Computed values

We ran r²SCAN on Hg<sub>2</sub>Sr (space group #191) and found that its plasma frequency is 4.57 eV, its rms Fermi velocity is 6.53 ×10⁵ m/s, its resistivity times mean free path is 17.0 ×10⁻¹⁶ Ω m², its lowest plasma frequency is 4.42 eV, its highest plasma frequency is 4.85 eV and its resistivity times mean free path along best axis is 17.0 ×10⁻¹⁶ Ω m². We ran r2SCAN+rVV10 on Bi2Se2IBr (space group P3m1) and found that its volume is 33.1 Å³ per atom. We ran r²SCAN on CuZnS<sub>2</sub>O<sub>8</sub> (space group #12) and found that its energy above hull is 17 meV/atom, its cohesive energy is 4.22 eV/atom and its density is 4.00 g/cm³. We ran r2SCAN+rVV10 on C<sub>12</sub>H<sub>16</sub>Cl<sub>2</sub>N<sub>2</sub>O (space group #2) and found that its volume is 9.7 Å³ per atom. We ran r²SCAN on PdKCl<sub>2</sub>F (space group #123) and found that its electrons per atom (filled shells, F 2p) is 5.7 and its band centre from the valence band top (filled shells, F 2p) is -3.69 eV. When Ba2Au4Ga3Si (space group P-4m2) is calculated with r²SCAN, the absorption of a small sphere in water (400 to 700 nm) is 22 μm²/μm³ and the absorption of a small sphere in water (700 to 1350 nm) is 5.0 μm²/μm³. We ran r2SCAN+rVV10 on TaSiSe (space group P4/nmm) and found that its bulk modulus is 68 GPa. When Cu<sub>5</sub>Sb<sub>2</sub> (space group #72) is calculated with r²SCAN, the mean interband ε2 from 800 to 2500 nm is 36. When Y2RuPt3Si4 (space group P-4m2) is calculated with r²SCAN, the mean Bader basin volume (Y) is 14.6 Å³, the mean Bader basin volume (Ru) is 19.2 Å³, the mean Bader basin volume (Pt) is 24.5 Å³ and the mean Bader basin volume (Si) is 11.7 Å³. We ran r²SCAN on SrFePdP (space group P4/nmm) and found that its formation energy is -0.65 eV per atom. When CuPd<sub>4</sub>Mn<sub>3</sub> (space group #69) is calculated with r2SCAN + SOC, the magnetic anisotropy constant is 0.30 MJ/m³ and the magnetic anisotropy energy is 0.073 meV per magnetic atom. When Co<sub>5</sub>Fe (space group #164) is calculated with r²SCAN, the reflectance (450 nm) is 53 %, the reflectance (550 nm) is 49 %, the reflectance (633 nm) is 51 % and the reflectance (650 nm) is 52 %. We ran r2SCAN+U on CrAlF<sub>5</sub> (space group #71) and found that its volume is 12.0 Å³ per atom. We ran r2SCAN+rVV10 on Cr<sub>2</sub>ZnTe<sub>4</sub> (space group #227) and found that its log moment slope with log volume is 0.58 and its hydrostatic bulk modulus is 60.8 GPa. When YIrGa4 (space group Cmcm) is calculated with r²SCAN, the mean Bader charge (Y) is 1.67 e, the mean Bader charge (Ir) is -1.60 e and the mean Bader charge (Ga) is -0.02 e. When Mg<sub>5</sub>La<sub>3</sub> (space group #229) is calculated with r²SCAN, the wavelength (dip in reflectance) is 580 nm and the reflectance (dip in reflectance) is 55 %.